Calculated properties

Q: What does r2SCAN+rVV10 give for LaGeBi (Cmcm) (face: (0 1 0), rich: Bi)?
A: The (010) surface energy γ for the lowest-energy termination at the bismuth-rich limit is 0.68 J/m².